First-principles data

[r2SCAN+rVV10] amorphous HfO2 with 6.7 OH per nm², (cyclopentadienyl)trimethoxohafnium adsorbed on a full inhibitor layer of acetylacetone (enol) (bound by Hacac + OH* → C5H7O2* + H2O; 3.3 per nm²), 1.19 nm² cell (remark: not checked against measurements; one patch of a glass that a learned potential made): molecular E_ads, negative for exothermic adsorption = -0.73 eV